Computed values

formula  space group  case  functional  remark  E_form [eV atom⁻¹]
AcCd2BiO6  R3, #146  R3 site ordering, fraction of unlike pairs = 50%  r2SCAN  -  -1.80
CoNi2PdGe4  Pm, #6  -  PET-OMat-S (machine-learned potential)  -  -0.30
Mn5Co6Si  Immm, #71  -  r2SCAN  -  -0.27
LiMnI4  P2/m, #10  -  HSE06  doubtful: it includes the strain energy of another functional's geometry  -0.88